Computed values

Compound  Space group  Theory  Remark  Top optical phonon [cm⁻¹]
InGa4NAs4  R3m  PET-MAD-S 1.6 (machine-learned potential)  without LO-TO splitting  576
L10 iron platinum  P4/mmm  MACE-MPA-0 (machine-learned potential)  without LO-TO splitting  198